DFT results

N12 predicts that the hafnium molybdenum nitride Hf<sub>2</sub>MoN (space group No. 71) (remark: without LO-TO splitting) has a top zone-centre optical mode of 739 cm-1.